DFT results

Lu3SnC in Pm-3m / PBEsol + spin-orbit coupling / Drude plasma frequency: 3.3 eV / rms Fermi velocity: 0.47 ×10⁶ m/s / spin-summed density of states at the Fermi energy: 0.40 per eV per atom / EPC constant λ: 0.24 / transport electron-phonon coupling constant: 0.27 / energy below which phonons contribute 50% of the transport coupling constant λtr: 13 meV
ordered YSb₀.₂P₀.₈ in R3̄m / PBEsol + spin-orbit coupling / Drude plasma frequency: 2.5 eV / rms Fermi velocity: 0.57 ×10⁶ m/s / spin-summed density of states at the Fermi energy: 0.17 per eV per atom / EPC constant λ: 0.17 / transport electron-phonon coupling constant: 0.19 / energy below which phonons contribute 50% of the transport coupling constant λtr: 18 meV